{"compound": "PdP", "space_group": "P63/mmc", "method": "G₀W₀@r2SCAN", "G0W0 electron lifetime at 2 eV [fs]": 6.1, "electron λ_inel (2 eV, G₀W₀) [nm]": 3.7, "electron λ_inel (5 eV, G₀W₀) [nm]": 2.4, "G0W0 hole lifetime at 2 eV [fs]": 7.9, "G0W0 hole inelastic mean free path at 2 eV [nm]": 4.9}
{"compound": "Ag₂BGaO₄", "space_group": "I4̄, no. 82", "method": "r2SCAN meta-GGA", "max. principal κ_L (300 K, BTE, r2SCAN) [W/m-K]": 1.60}
{"compound": "ordered TlSe₀.₅S₀.₅", "space_group": "Fmmm, no. 69", "system": "temperature: 600, bands: hse06, carriers: holes, doping: 19", "method": "phonons at Γ and the response to a field (r2SCAN+rVV10)", "static dielectric constant used in AMSET": 34.2, "effective polar phonon energy [meV]": 14}
{"compound": "ordered Cs₂Hg₀.₅Zn₀.₅P", "space_group": "R3̄m, no. 166", "method": "HSE06 hybrid DFT", "atomic volume [Å3/atom]": 39.6}
{"compound": "sodalite-type Al₆Ca₄O₁₃", "method": "r2SCAN, Reuss's bound at 300 K", "B_R (300 K, r2SCAN) [GPa]": 98.6}
{"compound": "GeIn₂P₄Zn", "space_group": "I4̄2m, no. 121", "method": "HSE06 hybrid DFT", "calculated band-gap energy [eV]": 1.69}
{"compound": "B₂C₂Nd", "space_group": "P4/mbm, no. 127", "method": "phonons alone in r2SCAN, at 300 K", "electron MFP at room temperature from r²SCAN [nm]": 10.6}
{"compound": "FeO₆Pt₃", "space_group": "Cmmm, no. 65", "method": "r2SCAN+U", "atomic volume [Å3/atom]": 11.3}
{"compound": "FNNb", "space_group": "I4₁md, no. 109", "method": "r2SCAN meta-GGA", "calculated band-gap energy [eV]": 0.30}
{"compound": "AlPTe4", "space_group": "P-42c", "system": "temperature: 900, bands: hse06, carriers: electrons, doping: 19", "method": "strained cells' levels (r2SCAN, without spin-orbit coupling)", "electron deformation potential [eV]": 2.6}
{"compound": "Co₂Sn₃Te₃ (43̄1̄1) surface", "space_group": "R3̄, no. 148", "system": "ISPIN = 1", "method": "r2SCAN meta-GGA", "remark": "may be polar", "surface energy γ [J m-2]": 0.79}
{"compound": "PbPtS", "space_group": "P2₁3, no. 198", "method": "HSE06 hybrid DFT", "calculated E_g (direct) [eV]": 0.69}